With HISS, we obtain for a (100) slab of GdFeO3-type bismuth manganite (5.6 Å film) a net magnetization of 0.80 Bohr magnetons per atom.

With r2SCAN, we obtain for a (110) slab of monoclinic NiWO4 (nickel tungstate) (space group P2/c, No. 13) (7.1 Å film) (remark: not the ground state) a net magnetization of 0.33 Bohr magnetons per atom.